Task: estimate the HSE06 result for Ag3PO4 in P-43n.
Answer: optical absorption threshold at 10 per micron 5.195 eV, optical reflectivity at a wavelength of 589 nm 8.690 %, RI at 589 nm 1.836, extinction coefficient k at 589 nm 0.008, RI at 193 nm 2.168 and extinction coefficient k at 193 nm 0.452
As measured, Ag3PO4 (P-43n) has a refractive index of 1.975 (cubic H2_1, at 589 nm).

Task: estimate the PBEsol result for Sr8SnPbO12 in R-3 (uniaxial strain ε = -1% along [11-20]).
Answer: optical absorption threshold at 10 per micron 3.253 eV, optical reflectivity at a wavelength of 589 nm 13.91 %, RI at 589 nm 2.190, extinction coefficient k at 589 nm 0.000, RI at 193 nm 2.256 and extinction coefficient k at 193 nm 0.816